Simulation summary

r²SCAN ΔSCF on r²SCAN+rVV10 geometries predicts that an F atom (bonded to Hf of the surface; accepting an H bond from O) of reacted F2 (split into 2 × F (on Hf)) on hydroxylated monoclinic HfO2(001), with 7.6 bridging OH per nm² (coverage 0.95 per nm²) (remark: its lab check passed, but had no case like this; other products may be lower) has a F 1s binding energy (referenced to the vacuum level of the adsorbate-free surface, calibrated to one measured line) of 689.31 eV.